Calculated properties

otherwise passivated Si(001)-(2×1):Cl surface, reaction F* + H* → HF(g) (recombinative desorption) at the two atoms of one dimer (Si-F and Ge-H), 2.36 nm² surface cell
functional: r2SCAN+rVV10
TS bond length of the new F-H bond: 1.08 Å
TS bond length of the scissile Ge-H bond: 2.05 Å
TS bond length of the scissile Si-F bond: 1.90 Å
imaginary wavenumber of the transition state (lower limit): 416 cm-1